{"compound": "BaVN2", "space_group": "Cmce", "system": "(010) surface, ending in Ba over N, from the bulk band edges", "method": "HSE06", "electron affinity [eV]": 0.55}
{"compound": "SrAu2SnS4", "space_group": "I222", "system": "(101) surface, ending in half a plane of Au over S, from the bulk band edges", "method": "r2SCAN+rVV10", "electron affinity [eV]": 4.71}
{"compound": "K2Pb(OH)6(0001) surface", "space_group": "R-3", "system": "terminated by 3 H, with 3 O beneath, from the bulk band edges", "method": "r2SCAN", "electron affinity [eV]": 2.83}
{"compound": "Ca2HfS4", "space_group": "Cmmm", "system": "(110) surface, ending in half a plane of Ca over S, from the bulk band edges", "method": "HSE06", "electron affinity [eV]": 1.17}
{"compound": "TlF(100) surface", "space_group": "Pbcm", "system": "Tl-terminated, with F beneath, from the bulk band edges", "method": "HSE06", "electron affinity [eV]": 2.44}
{"compound": "Ba2SrIn2O6(001) surface", "space_group": "I4/mmm", "system": "O-terminated, with Ba beneath, from the bulk band edges", "method": "r2SCAN", "electron affinity [eV]": 2.72}
{"compound": "Bi(TeO3)I(210) surface", "space_group": "P21/c", "system": "terminated by TeO (out of BiTeO2), with half a layer of O, Te, half a layer of I, O, half a layer of O, half a layer of I, half a layer of O, BiO (out of BiTeO2) and Bi beneath, from the bulk band edges", "method": "HSE06", "electron affinity [eV]": 3.08}
{"compound": "BeO", "space_group": "P63/m", "system": "(10-10) surface, ending in BeO over Be, from the bulk band edges", "method": "HSE06", "electron affinity [eV]": 0.16, "experiment": "BeO (P63mc): electron affinity = 1.5 eV"}
{"compound": "V3AsTe3(10-10) surface", "space_group": "P63/m", "system": "Te-terminated, with V beneath, from the bulk band edges", "method": "r2SCAN", "electron affinity [eV]": 5.11}
{"compound": "BaCaSn2O6(100) surface", "space_group": "Pmn21", "system": "BaCaO2-terminated, with O beneath, from the bulk band edges", "method": "r2SCAN", "electron affinity [eV]": 1.94}
{"compound": "HfTiO4", "space_group": "I41/a", "system": "(001) surface, ending in 2 O over HfTi, from the bulk band edges", "method": "r2SCAN", "electron affinity [eV]": 4.25}
{"compound": "La2MgRuO6", "space_group": "R-3", "system": "(10-14) surface, ending in 2 O over La2MgRuO2, from the bulk band edges", "method": "HSE06", "electron affinity [eV]": 3.45}
{"compound": "kononovite (NaMg(SO4)F)", "system": "(100) slab, O-terminated, with O and NaMgSF beneath, from the bulk band edges", "method": "r2SCAN", "electron affinity [eV]": 1.07}
{"compound": "Gd3NbO7", "space_group": "P-1", "system": "(010) surface, ending in half a plane of O over 2 O, O, Gd2Nb2, O, 2 O, 2 O and 2 O, from the bulk band edges", "method": "HSE06", "electron affinity [eV]": 3.02}
{"compound": "Cu2GaAlS4(110) surface", "space_group": "I-4", "system": "CuAlS2-terminated, with CuGaS2 beneath, from the bulk band edges", "method": "HSE06", "electron affinity [eV]": 3.61}
{"compound": "half-Heusler HfIrSb(331) surface", "space_group": "F-43m", "system": "Hf-terminated, with Ir beneath, from the bulk band edges", "method": "r2SCAN", "electron affinity [eV]": 2.49}
{"compound": "SrGa4O7(110) surface", "space_group": "C2/c", "system": "GaO-terminated, with O beneath, from the bulk band edges", "method": "r2SCAN", "electron affinity [eV]": 3.19}
{"compound": "CuCoF4(110) surface", "space_group": "Cmmm", "system": "F-terminated, with Co beneath, from the bulk band edges", "method": "HSE06", "electron affinity [eV]": 5.19}
{"compound": "CuCd2GaSe4(001) surface", "space_group": "I-42m", "system": "terminated by half a layer of Cd, with 2 Se beneath, from the bulk band edges", "method": "r2SCAN+rVV10", "electron affinity [eV]": 4.30}
{"compound": "Tl4V2O7(10-11) surface", "space_group": "P-3m1", "system": "terminated by 2 O, with Tl beneath, from the bulk band edges", "method": "HSE06", "electron affinity [eV]": 2.74}
{"compound": "MgHgSn2As4", "space_group": "I-4", "system": "(001) surface, ending in half a plane of As over MgSn, from the bulk band edges", "method": "HSE06", "electron affinity [eV]": 4.87}
{"compound": "stannite Cu2CdGeS4(103) surface", "system": "Cu-terminated, with S beneath, from the bulk band edges", "method": "r2SCAN", "electron affinity [eV]": 4.42}
{"compound": "YBiCu2O2S2(100) surface", "space_group": "P4mm", "system": "YCuOS-terminated, with BiCuOS beneath, from the bulk band edges", "method": "r2SCAN", "electron affinity [eV]": 3.49}
{"compound": "Sc3WO7(110) surface", "space_group": "C2221", "system": "terminated by half a layer of O, with 2 O, O, Sc2W2, O, 2 O, 2 O and 2 O beneath, from the bulk band edges", "method": "HSE06", "electron affinity [eV]": 4.21}